At the HSE level, the neutral v$_{Lu}$ defect in LuNbN$_2$ (P6$_3$/mmc) (vs. pure elements, 32 atoms/cell) (remark: doubtful: it includes the strain energy of another functional's geometry) shows a defect formation enthalpy ΔH$_f$ of 5.12 eV.

At the r2SCAN+SOC level, the neutral La$_{i}$ defect in La$_9$In$_3$N$_2$ (P-3m1) (vs. pure elements, 28 atoms/cell) (remark: doubtful: it includes the strain energy of another functional's geometry) shows a defect formation enthalpy ΔH$_f$ of 2.64 eV.

According to SevenNet-l3i5 (machine-learned potential), a neutral O interstitial in Au8Cu (I4/mmm) (27-atom cell, Cu-rich) has a defect formation enthalpy ΔH$_f$ of 0.44 eV.

According to r2SCAN+SOC, the neutral Va$_{Nb}$ defect (site 2 of 5) in Nb$_{14}$VSn (P4/mmm) (vs. pure elements, 32 atoms/cell) has a defect formation enthalpy ΔH$_f$ of 2.30 eV.

At the DFT-LDA level, the neutral Cu$_{Bi}$ defect (8-fold site) in CuTi$_2$Bi$_3$ (P-4m2) (vs. pure elements, 24 atoms/cell) (remark: doubtful: it includes the strain energy of another functional's geometry) shows a defect formation enthalpy ΔH$_f$ of 1.96 eV.

At the r2SCAN+D3(BJ)-ATM level, a neutral K-on-Cs antisite in CsK2CdF5 (Immm) (36-atom cell, from the pure elements) shows a defect formation enthalpy ΔH$_f$ of 0.35 eV.

According to DFT-LDA, the neutral v$_{Sb}$ defect (next to 4 In) in InAl$_2$As$_2$Sb (P3m1) (vs. pure elements, 48 atoms/cell) (remark: doubtful: it includes the strain energy of another functional's geometry) has a defect formation enthalpy ΔH$_f$ of 0.99 eV.

At the HSE level, the neutral O$_{i}$ defect in ScHf$_2$Pt$_9$ (P4/mmm) (vs. pure elements, 24 atoms/cell) (remark: doubtful: it includes the strain energy of another functional's geometry) shows a defect formation enthalpy ΔH$_f$ of 1.70 eV.

According to r²SCAN, the neutral Va$_{Se}$ defect in NiSe$_2$V$_2$O$_{10}$ (P-1) (vs. pure elements, 30 atoms/cell) (remark: doubtful: it includes the strain energy of another functional's geometry) has a defect formation enthalpy ΔH$_f$ of 5.08 eV.

At the HSE level, the neutral v$_{N}$ defect in ScZr$_2$InN (P4/mmm) (vs. pure elements, 30 atoms/cell) (remark: doubtful: it includes the strain energy of another functional's geometry) shows a defect formation enthalpy ΔH$_f$ of 3.91 eV.

At the HSE level, the neutral v$_{B}$ defect in CaCuBN (P4/nmm) (vs. pure elements, 32 atoms/cell) (remark: doubtful: it includes the strain energy of another functional's geometry) shows a defect formation enthalpy ΔH$_f$ of 2.35 eV.

According to PET-OMAD-S (machine-learned potential), the neutral v$_{Cu}$ defect in PdCuIn$_4$ (I422) (vs. pure elements, 24 atoms/cell) has a defect formation enthalpy ΔH$_f$ of 0.40 eV.

At the r²SCAN level, the neutral v$_{Cu}$ defect (next to 9 Cu, 2 La and 1 Ni) in LaNiCu$_{11}$ (P-1) (vs. pure elements, 26 atoms/cell) shows a defect formation enthalpy ΔH$_f$ of 1.10 eV.

According to TM, a neutral Al-on-Zn antisite in Zn3Al2Te6 (R3) (33-atom cell, from the pure elements) (remark: doubtful: it includes the strain energy of another functional's geometry) has a defect formation enthalpy ΔH$_f$ of 1.15 eV.

At the TM level, the neutral O$_{i}$ defect in BaTi$_2$Nb$_2$O$_6$ (P4/mmm) (vs. pure elements, 33 atoms/cell) (remark: doubtful: it includes the strain energy of another functional's geometry) shows a defect formation enthalpy ΔH$_f$ of -3.49 eV.

According to r²SCAN, the neutral v$_{Si}$ defect (site 7 of 7) in Si$_7$Ge$_3$Sn$_4$ (P1) (vs. pure elements, 28 atoms/cell) (remark: doubtful: a label or description may not fit the structure that was computed) has a defect formation enthalpy ΔH$_f$ of 0.89 eV.

At the HSE level, the neutral v$_{Si}$ defect in Hf$_4$CuSi (P4/mcc) (vs. pure elements, 24 atoms/cell) (remark: doubtful: it includes the strain energy of another functional's geometry) shows a defect formation enthalpy ΔH$_f$ of 3.58 eV.

At the HSE level, a neutral Mg vacancy (site 2 of 4) in Mg3Pd (P63cm) (24-atom cell, Pd-rich) (remark: doubtful: it includes the strain energy of another functional's geometry) shows a defect formation enthalpy ΔH$_f$ of 0.24 eV.

At the r²SCAN level, the neutral Na$_{In}$ defect (site 1 of 2) in NaIn$_2$BiI$_6$ (R3) (vs. pure elements, 30 atoms/cell) shows a defect formation enthalpy ΔH$_f$ of -1.82 eV.

At the HSE level, the neutral H$_{i}$ defect in HfCuGaAl (Pmmm) (vs. pure elements, 32 atoms/cell) (remark: doubtful: it includes the strain energy of another functional's geometry) shows a defect formation enthalpy ΔH$_f$ of 0.18 eV.

According to HSE, a neutral K vacancy in K2CrOF5 (C2/c) (36-atom cell, from the pure elements) (remark: doubtful: it includes the strain energy of another functional's geometry) has a defect formation enthalpy ΔH$_f$ of 7.08 eV.

At the GGA-PBEsol level, the neutral H$_{i}$ defect in TlMnAlF$_6$ (P312) (vs. pure elements, 27 atoms/cell) shows a defect formation enthalpy ΔH$_f$ of 1.38 eV.

At the WC level, a neutral Br vacancy (site 1 of 2) in Rb2WClBr5 (I4mm) (36-atom cell, from the pure elements) (remark: doubtful: it includes the strain energy of another functional's geometry) shows a defect formation enthalpy ΔH$_f$ of 2.88 eV.

At the r2SCAN+rVV10 level, the neutral v$_{In}$ defect (site 4 of 4) in In$_4$GaAl$_2$N$_7$ (Cm) (vs. pure elements, 28 atoms/cell) shows a defect formation enthalpy ΔH$_f$ of 6.18 eV.

At the vdW-DF-C09 level, the neutral v$_{Pd}$ defect (next to 1 Se and 5 Te) in Pd$_2$Te$_3$Se (P2$_1$) (vs. pure elements, 24 atoms/cell) (remark: doubtful: it includes the strain energy of another functional's geometry) shows a defect formation enthalpy ΔH$_f$ of 0.96 eV.

At the HSE level, the neutral C$_{i}$ defect in LaPdIn$_4$Ga$_2$ (P4/mmm) (vs. pure elements, 32 atoms/cell) (remark: doubtful: it includes the strain energy of another functional's geometry) shows a defect formation enthalpy ΔH$_f$ of 3.20 eV.

According to r2SCAN+rVV10, a neutral Ge-on-Ni antisite in Hf2TiNi4Ge4 (Immm) (33-atom cell, from the pure elements) (remark: doubtful: it includes the strain energy of another functional's geometry) has a defect formation enthalpy ΔH$_f$ of 2.44 eV.

At the OFR2 level, the neutral v$_{Ir}$ defect in Ca$_2$Ir$_3$O$_8$ (R-3m) (vs. pure elements, 26 atoms/cell) (remark: doubtful: it includes the strain energy of another functional's geometry) shows a defect formation enthalpy ΔH$_f$ of 2.79 eV.

According to PET-OMAD-S (machine-learned potential), the neutral v$_{Mg}$ defect (6-fold site) in SrMg$_5$Bi$_4$ (P-3m1) (vs. pure elements, 40 atoms/cell) has a defect formation enthalpy ΔH$_f$ of 1.25 eV.

At the HSE level, the neutral Zn$_{i}$ defect in Zn$_6$SSe$_2$Te$_3$ (P3m1) (vs. pure elements, 36 atoms/cell) (remark: doubtful: it includes the strain energy of another functional's geometry) shows a defect formation enthalpy ΔH$_f$ of 2.10 eV.

According to HSE, the neutral C$_{i}$ defect in LaPt$_2$ZnSi (P4/nmm) (vs. pure elements, 30 atoms/cell) (remark: doubtful: it includes the strain energy of another functional's geometry) has a defect formation enthalpy ΔH$_f$ of 1.65 eV.

According to GGA-PBEsol, the neutral v$_{Sc}$ defect (next to 6 Al, 2 In and 6 Sc) in Sc$_6$InAl$_5$ (Immm) (vs. pure elements, 24 atoms/cell) has a defect formation enthalpy ΔH$_f$ of 1.10 eV.